Simulation summary

crystal & case & method & remark & ground-state IAO charge of Ga [e] \\
\hline
SiO2 on the polar faces of GaN & Ga atom (bonded to 3 O at 1.76 to 2.05 Å and 1 N at 1.96 Å; 1.8 Å from the defect's centre; 1.4 Å into the amorphous SiO2 from the interface at the N face (000-1) of GaN) at an O vacancy (charge +2; 1.7 Å into the amorphous SiO2 from the interface at the N face (000-1) of GaN) in a stack & HSE06 & one small model of the interface; atoms move off their sites & 1.07 \\
Al$_2$O$_3$ film on the As-terminated In$_{0.5}$Ga$_{0.5}$As(001) substrate & Ga atom (bonded to 3 As at 2.45 to 2.57 Å and 1 S at 2.52 Å; bonded to the added S; 2.6 Å into the In0.5Ga0.5As from the interface) at an As dangling bond (backed by one As, one Ga and one In) with S in place of the As (charge 0; 1.3 Å into the In0.5Ga0.5As from the interface) in a stack & HSE06 & one small model of the interface; the alloy is an ordered stand-in & 0.16 \\
amorphous HfO$_2$ on an amorphous InGaZn$_4$O$_7$ substrate & Ga atom (bonded to 4 O at 1.85 to 1.87 Å; 3.8 Å from the defect's centre; 1.8 Å into the amorphous InGaZn4O7 from the interface) at an O vacancy with added 2 H (charge +4; 2.0 Å into the amorphous InGaZn4O7 from the interface) in a stack & HSE06 & one small model of the interface; includes a wider rearrangement of the stack; the passivant doesn't stay bonded at the defect & 1.00 \\
Al2O3 on GaN(0001) & Ga atom (bonded to 4 N at 1.90 to 1.96 Å; 4.0 Å from the defect's centre; 3.5 Å into the GaN from the interface at the Ga face (0001) of GaN) at interstitial H (charge -1; 0.1 Å into the amorphous Al2O3 from the interface at the Ga face (0001) of GaN) in a stack & HSE06 & one small model of the interface; the glass has partly ordered & 0.85 \\